Computed values

- Hf4ZrC4N (R3m), neutral antisite Hf on the Zr sublattice, 40-atom cell, from the pure elements: r²SCAN+SOC (remark: doubtful: it includes the strain energy of another functional's geometry) formation energy E_f -0.07 eV
- Zr2TaNbTe8 (P-3m1), neutral Nb-on-Zr antisite, 36-atom cell, from the pure elements: PET-OMAD-S (machine-learned potential) (remark: doubtful: it includes the strain energy of another functional's geometry) formation energy E_f 1.52 eV
- Na2MnSnSe4 (P-4), neutral antisite Na on the Mn sublattice, 32-atom cell, from the pure elements: r²SCAN+rVV10 (remark: doubtful: it includes the strain energy of another functional's geometry) formation energy E_f 0.49 eV
- silicon (P2_1/m), neutral vacancy (site 1 of 9), 36-atom cell, from the pure elements: LDA (remark: doubtful: it includes the strain energy of another functional's geometry) formation energy E_f 2.26 eV
- Ga3BN2As2 (Cm), neutral As vacancy (next to 2 B and 2 Ga), 32-atom cell, from the pure elements: LDA (remark: doubtful: it includes the strain energy of another functional's geometry) formation energy E_f 2.53 eV
- B2 ScZn (Pm-3m), neutral Zn vacancy, 32-atom cell, Sc-rich: r²SCAN formation energy E_f 0.91 eV
- Mg2IrCuO6 (R3), neutral Mg vacancy (site 1 of 2), 40-atom cell, from the pure elements: r²SCAN (remark: doubtful) formation energy E_f 7.03 eV
- WTiSn2S8 (C2/m), neutral H at an interstitial site, 24-atom cell, from the pure elements: GGA-PBEsol formation energy E_f 2.10 eV